Calculated properties

1. tetragonal Ti₄Mn₃Au (space group P4/mmm, tetragonal): r2SCAN magnetic polarization J 0.16 T, spin polarization P at the Fermi energy -28 %